Computed values

Compound, Symmetry, Case, Method, Remark, Density of states within about 0.4 eV of the Fermi level [states/eV per atom]
TiW2Al5, No. 123, -, HISS, -, 0.376
Ga3AlN2As2, P3m1, -, DFT (LDA), -, 0.126
tetragonal YC2, No. 139, "W_Y defect, sublattice concentration 1/16", WC, -, 0.260
W, No. 223, "Ag_W defect (14-fold site), 12.5% Ag-doped", DFT-HSE06, -, 0.489
Pd4Sn, Fdd2, "neutral Pd vacancy (13-fold site), 30-atom cell", SG4, -, 0.671
NbWMo2Si8, I4/mmm, "neutral Nb-on-Mo antisite, 24-atom cell", MS2, -, 0.255
Zr2MoWSi2, C2/m, -, r2SCAN-L, -, 0.493
Nb4AsP3, No. 8, "Sb_As defect (site 1 of 2), sublattice concentration 1/4", DFT-HSE06, "doubtful: the average over energy may be far from the value at the Fermi level itself, and can even change the other way", 0.163